Formula	Method	Remark	Result
the reaction MoF6* + Zn* → MoF5* + ZnF* on Mo(110)	harmonic transition-state theory on optB88-vdW//rev-vdW-DF2	the same calculation in rev-vdW-DF2 missed its lab check on barriers; an adsorbed state has a lower form, perhaps behind a barrier; only an estimate, as no saddle converged; further bonds break past the saddle	log10 of the forward rate constant in s⁻¹ at 200 °C, per site at unit coverages 8.1; log10 of the forward rate constant in s⁻¹ at 300 °C, per site at unit coverages 9.1; log10 of the forward rate constant in s⁻¹ at 400 °C, per site at unit coverages 9.9
the reaction cyclo[C(C(C)(CH2))CH(O)CHC(C)CHCH]* → cyclo[C(C(C)(CH2))CH(O)CC(C)CHCH]* + H* on Ru(0001)	harmonic transition-state theory on rev-vdW-DF2	this method missed its lab check on barriers	log10 of the rate constant of the forward reaction in s⁻¹ at 200 °C 0.0; log10 of the rate constant of the forward reaction in s⁻¹ at 300 °C 2.4; log10 of the rate constant of the forward reaction in s⁻¹ at 400 °C 4.2; base-10 logarithm of the per-site reverse rate constant in s⁻¹ at 300 °C and unit coverages 8.5